optPBE-vdW run on monoclinic MgLaCu2Ga2 (space group C2/m), neutral interstitial helium (He_i), 24-atom supercell, referenced to the pure elements (remark: doubtful: it includes the strain energy of another functional's geometry) finished: formation energy E_f = 1.3 eV
GGA-PBEsol run on orthorhombic InGa2Al3As6 (space group Pmm2), neutral arsenic self-interstitial (As_i), 24-atom supercell, referenced to the pure elements finished: formation energy E_f = 2.7 eV
GGA-PBEsol run on Mg2TiGa (space group P4/mmm), neutral Xe interstitial, 32-atom cell, from the pure elements finished: formation energy E_f = 8.1 eV
PET-OMat-S (machine-learned potential) run on Cr4SbSe8 (space group R-3m), neutral Se vacancy (3-fold site), 26-atom cell, from the pure elements finished: formation energy E_f = 1.1 eV
GGA-PBEsol run on monoclinic Ge7Si4C (space group Cm), neutral interstitial hydrogen (H_i), 36-atom supercell, referenced to the pure elements finished: formation energy E_f = -0.8 eV
HSE06 hybrid DFT run on rhombohedral Ag4GeSb3Te8 (space group R-3m), neutral silver vacancy defect (VAg) (site 1 of 2), 32-atom supercell, referenced to the pure elements (remark: doubtful: it includes the strain energy of another functional's geometry) finished: formation energy E_f = 0.4 eV
GGA-PBEsol run on trigonal Fe2Co2PtNi (space group P3m1), neutral antisite platinum on the nickel sublattice (PtNi), 36-atom supercell, referenced to the pure elements finished: formation energy E_f = 0.2 eV
r2SCAN meta-GGA run on orthorhombic Hf3TaC2N2 (space group Cmmm), neutral tantalum vacancy defect (VTa), 32-atom supercell, referenced to the pure elements finished: formation energy E_f = 2.0 eV